## LiKO in No. 64
HSE06 results
calculated band gap: 4.12 eV